First-principles data

hexagonal Fe6BP2 in P-62m, spin-polarized, FM by PBEsol => net magnetic moment μ 1.24 μB/atom
monoclinic Sr3Ca3Ge10 in C2 by r²SCAN => mass density 4.739 g/cm3, average nearest-neighbor distance 2.811 Å, lattice parameter a 7.995 Å, lattice parameter b 9.814 Å, c-axis lattice parameter 9.909 Å, interaxial angle β in the conventional cell 90.12 deg
orthorhombic NbCo2Al6 in Fmmm by r²SCAN => mean atomic volume 14.0 Å³ per atom
2H delafossite copper(I) chromite, ↑↑↓↓ spin order by PBEsol => average nearest-neighbor distance 1.870 Å
monoclinic MnBGe in P21/m by PBEsol => mean atomic volume 10.5 Å³ per atom
orthorhombic hydrogen chloride in Pnma, under 6 GPa by TASK => effective mass of electrons 0.57 m_e
BeHg4S5 in P3m1 by PET-OMAD-S (machine-learned potential) => elastic stiffness c44 16.21 GPa, isotropic Poisson ratio (VRH) 0.390, polycrystalline longitudinal sound velocity 3.362 km s⁻¹, vt (polycrystal) 1.430 km s⁻¹, θD from elastic constants 169.3 K
tetragonal NbCo3Zn2 in P4/mmm by PET-OMat-S (machine-learned potential) (remark: without LO-TO splitting) => highest optical phonon frequency at Γ 238 cm⁻¹
rhombohedral FeCo4Ni2 in R3m by MEAM (force field) (remark: doubtful: the cell isn't fully relaxed) => softest optical mode frequency at q = 0 (negative if unstable) 67.03 cm⁻¹
SnGe2SiSe8 in P-4 by HSE06 => calculated minimum direct band gap 2.356 eV, 50th-percentile optical transition energy 5.508 eV
Zr3PtS6Se2 in P3m1 by HSE06+D3(BJ) (remark: doubtful: it includes the strain energy of another functional's geometry) => E_f -1.44 eV/atom
tetragonal Zr3Se2 in I4/mmm, under 3 GPa by r2SCAN+D3(BJ)-ATM => DOS near EF (about ±0.2 eV) 0.341 states/eV per atom